formula & symmetry & theory & result \\
\hline
Co3 Fe1 O8 & #9 & r2SCAN+U & m(Fe) 3.55 μB \\
Cr2 Te6 Ti1 & #12 & r2SCAN+rVV10 & m(Cr) 2.97 μB; m(Ti) 0.08 μB \\